{"formula": "ordered Ge₀.₇Si₀.₃", "sg": "R3m, No. 160", "case": "-0.8% (101̄0) biaxial strain", "xc": "PBE", "lattice parameter a [Å]": 4.016, "unit cell dimension c [Å]": 48.67, "mass density [g/cm3]": 4.369, "mean NN distance [Å]": 2.422, "shortest Si–neighbor distance in the first coordination shell [Å]": 2.352, "longest Si–X distance (X = first-shell neighbor) [Å]": 2.446}